Simulation summary

Q: What does r2SCAN meta-GGA give for BaLaNi2As2 in P-3m1?
A: The worst-axis resistivity scaling figure of merit ρ0 × λ is 371 ×10⁻¹⁶ Ω m².

Task: estimate the r2SCAN meta-GGA result for orthorhombic Si1 Zr5 in Cmmm.
Answer: volume per atom 21 Å^3/atom